| compound | symmetry | case | theory | length of the most stretched Nb–Nb bond at 0% shear strain [Å] | length of the most stretched Nb–Nb bond at 1.4% shear strain [Å] |
|---|---|---|---|---|---|
| Nb | Im$\bar{3}$m | (110)[1$\bar{1}$1] shear loading, all other σ$_{ij}$ = 0 | DFT (r2SCAN) | 2.861 | 2.881 |